DFT results

Within DFT (LDA), a (10-10)-oriented surface of GaBiTe2 (space group R-3m, rhombohedral) (6.3 Å thin film) (remark: doubtful: it includes the strain energy of another functional's geometry) is found to have a specific surface energy of 0.56 J/m2.

Within PET-OMat-S (machine-learned potential), a (100)-oriented surface of Hf2Co2Au (space group P4/mbm, tetragonal) (6.9 Å thin film) is found to have a specific surface energy of 1.78 J/m2.

Within MACE-MPA-0 (machine-learned potential), a (010)-oriented surface of Ti5FeN6 (space group C2/m, monoclinic) (13.4 Å thin film) (remark: not the ground state) is found to have a specific surface energy of 2.26 J/m2.

A (110)-oriented surface of Ca3Ir2B (space group C2/c, monoclinic) (12.2 Å thin film) was studied in PET-OMat-S (machine-learned potential), where its specific surface energy equals 0.77 J/m2.

Within SevenNet-0 (machine-learned potential), a (11-20)-oriented surface of TaCrB4 (space group P6/mmm, hexagonal) (7.6 Å thin film) is found to have a specific surface energy of 1.96 J/m2.

A (010)-oriented surface of In3Ga2P2As3 (space group Cm, monoclinic) (8.2 Å thin film) was studied in DFT-r2SCAN, where its specific surface energy equals 0.63 J/m2.

A (10-10)-oriented surface of Y2FeCo3 (space group P6_3/mmc, hexagonal) (8.8 Å thin film) was studied in SevenNet-l3i5 (machine-learned potential), where its specific surface energy equals 1.02 J/m2.

A (110)-oriented surface of L21 TiCo2Ge (4.1 Å thin film) was studied in DFT-r2SCAN (remark: doubtful), where its specific surface energy equals 2.11 J/m2.

A (11-20)-oriented surface of CoNi3 (space group P-6m2, hexagonal) (3.7 Å thin film) was studied in DFT-r2SCAN (remark: doubtful: it includes the strain energy of another functional's geometry), where its specific surface energy equals 2.48 J/m2.

The (110) surface of InGa2Sb3 (space group Cmc21) (8.6 Å film) was studied in DFT-PBEsol, where its specific surface energy equals 0.43 J/m2.

Within DFT-r2SCAN, the (001) surface of Mn2Pd3Au6 (space group C2/m) (9.8 Å film) is found to have a specific surface energy of 1.43 J/m2.

The (101) surface of RuRh2Ga3 (space group P4/mmm) (8.5 Å film) was studied in HISS (remark: doubtful: it includes the strain energy of another functional's geometry), where its specific surface energy equals 2.40 J/m2.

Within DFT-PBEsol, a (100)-oriented surface of Sr2Ca2Bi2S (space group I4/mmm, tetragonal) (5.2 Å thin film) is found to have a specific surface energy of 0.48 J/m2.

A (100)-oriented surface of CeCuOS (space group P4/nmm, tetragonal) (3.8 Å thin film) was studied in MACE-MPA-0 (machine-learned potential), where its specific surface energy equals 0.60 J/m2.

Within PET-OMAD-S (machine-learned potential), a (100)-oriented surface of disilver selenide (space group Pnma, orthorhombic) (10.5 Å thin film) (remark: doubtful: the cells may differ in a second way, such as a distortion that only some of them made, so their differences needn't come from the stated change) is found to have a specific surface energy of 0.18 J/m2.

A (100)-oriented surface of Pd4Au5 (space group I4/mmm, tetragonal) (4.3 Å thin film) was studied in HSE03 (remark: doubtful: it includes the strain energy of another functional's geometry), where its specific surface energy equals 1.36 J/m2.

A (100)-oriented surface of UAsTe (space group P4/nmm, tetragonal) (8.1 Å thin film) was studied in PET-OMat-S (machine-learned potential), where its specific surface energy equals 0.79 J/m2.

Within HISS, a (010)-oriented surface of AgInZrTe3 (space group P2_1/m, monoclinic) (6.1 Å thin film) (remark: doubtful: it includes the strain energy of another functional's geometry) is found to have a specific surface energy of 0.43 J/m2.

A (101)-oriented surface of Zr5RuCo4 (space group P4/mmm, tetragonal) (9.3 Å thin film) was studied in DFT-HSE06 (remark: doubtful: it includes the strain energy of another functional's geometry), where its specific surface energy equals 2.44 J/m2.

The (100) surface of SrZn2AlSi (space group I4mm) (10.6 Å film) was studied in DFT-r2SCAN, where its specific surface energy equals 0.96 J/m2.

A (11-20)-oriented surface of LiCrSe2 (space group R-3m, rhombohedral) (14.6 Å thin film) was studied in SevenNet-l3i5 (machine-learned potential), where its specific surface energy equals 0.62 J/m2.

A (100)-oriented surface of LaPd6Te2 (space group I4mm, tetragonal) (8.2 Å thin film) was studied in DFT-PBEsol, where its specific surface energy equals 1.03 J/m2.

A (001)-oriented surface of Sr2PdIn2 (space group C2/m, monoclinic) (11.0 Å thin film) was studied in DFT-HSE06 (remark: doubtful: it includes the strain energy of another functional's geometry), where its specific surface energy equals 0.64 J/m2.

Within EAM (force field), a (10-11)-oriented surface of Ag3Cu2 (space group R-3m, rhombohedral) (12.0 Å thin film) is found to have a specific surface energy of 1.14 J/m2.

Within DFT-PBEsol, a (11-20)-oriented surface of Ti4C2AsP (space group P-6m2, hexagonal) (7.8 Å thin film) is found to have a specific surface energy of 2.38 J/m2.

Within optB86b-vdW, a (11-20)-oriented surface of KIrS2 (space group R-3m, rhombohedral) (3.7 Å thin film) (remark: doubtful: it includes the strain energy of another functional's geometry) is found to have a specific surface energy of 0.82 J/m2.

A (10-10)-oriented surface of Y3RhIn2Al3 (space group P-62m, hexagonal) (6.2 Å thin film) was studied in PET-MAD-S 1.6 (machine-learned potential), where its specific surface energy equals 1.26 J/m2.

Within DFT-HSE06, the (101) surface of Zr5Ga3 (space group I4/mcm) (4.8 Å film) (remark: doubtful: it includes the strain energy of another functional's geometry) is found to have a specific surface energy of 1.70 J/m2.

Within GAM, the (100) surface of BaAgSb (space group I41md) (9.4 Å film) (remark: doubtful: it includes the strain energy of another functional's geometry) is found to have a specific surface energy of 0.56 J/m2.

A (100)-oriented surface of Al6PAs5 (space group C2, monoclinic) (6.0 Å thin film) was studied in DFT (LDA) (remark: doubtful: it includes the strain energy of another functional's geometry), where its specific surface energy equals 0.96 J/m2.

Within SevenNet-0 (machine-learned potential), a (110)-oriented surface of AgCu2Al (space group P4mm, tetragonal) (10.9 Å thin film) is found to have a specific surface energy of 0.97 J/m2.

A (0001)-oriented surface of TaCo3 (space group P6_3/mmc, hexagonal) (8.2 Å thin film) was studied in HSEsol (remark: doubtful: it includes the strain energy of another functional's geometry), where its specific surface energy equals 1.30 J/m2.